Formula  Theory  Calculated direct gap Eg^dir [eV]
rhombohedral LaOF  HSE  5.87